DFT results

Ba2Mg2P3 in C2/m | r2SCAN+rVV10 | ΔHf: -1.15 eV per atom
NaVF6 in C2/m | r2SCAN meta-GGA | ΔHf: -3.03 eV per atom
LuKO2 in R-3m | r2SCAN+rVV10 | ΔHf: -3.08 eV per atom
CuCaAs in P63/mmc | r2SCAN meta-GGA | ΔHf: -0.95 eV per atom
MgZn4O5 in P3m1 | HSE06 hybrid DFT | ΔHf: -1.78 eV per atom
HgCd2Se3 in Cc | r2SCAN meta-GGA | ΔHf: -0.59 eV per atom
V7NiBa24O40 in I-4m2 | r2SCAN+U | ΔHf: -2.89 eV per atom
HgMg2Se3 in Cc | r2SCAN meta-GGA | ΔHf: -1.06 eV per atom
Ti4Ca3SrO12 in Pm | HSE06 hybrid DFT | ΔHf: -3.26 eV per atom
Sr6HoSc(BO3)6 in R-3 | r2SCAN meta-GGA | ΔHf: -3.20 eV per atom
Ge5As2Te8 in P-3m1 | r2SCAN+D4 | ΔHf: 0.00 eV per atom
InGaTe3 in Cc | HSE06 hybrid DFT | ΔHf: -0.43 eV per atom
MgCrO4 in C2/m | HSE06 hybrid DFT | ΔHf: -1.94 eV per atom; vs expt.: MgCrO4 (phase not stated): formation enthalpy = -318.3 kcal/mol, or -2.3 eV/atom
V3InO9 in C2/c | r2SCAN+rVV10 | ΔHf: -2.39 eV per atom
Zr6GaN4 in Cmcm | DFT (PBEsol) | ΔHf: -1.56 eV per atom
Ga2Ag6Ba in P4/mmm | r2SCAN meta-GGA | ΔHf: -0.16 eV per atom